DFT results

Q: What does PBEsol on r2SCAN+rVV10 geometries give for an M-phase (P21/c) Hf₀.₅Zr₀.₅O₂ (001) film with 6 layers of metal ions and vacuum on both sides (Hf and Zr in alternate planes, 2×1 cell, bare, doped with 2 N for O and 1 O vacancy per 53 Å² cell, dopants in the second cation layer at the face with the lower vacuum level before doping) (remark: the same calculation in r2SCAN+rVV10 missed its lab check; the doped film is only metastable with the dopants in the middle)?
A: The segregation energy relative to dopants at the film center (negative when segregation is favored) is -0.022 eV per N.

Task: estimate the r2SCAN+rVV10 result for a free-standing (001) slab of polar orthorhombic (Pca21) ZrO₂ with 6 cation layers (polar axis c, 1×2 cell, with 2 × (OH⁻ added on the positive face and H⁺ added on the negative face), doped with 1 N for O and 1 F for O per 53 Å² cell, dopants in the outermost cation layer at the polarization's positive face) (remark: this method missed its lab check; includes a lasting rearrangement of the host).
Answer: segregation energy relative to dopants at the film center (negative when segregation is favored) -1.519 eV per N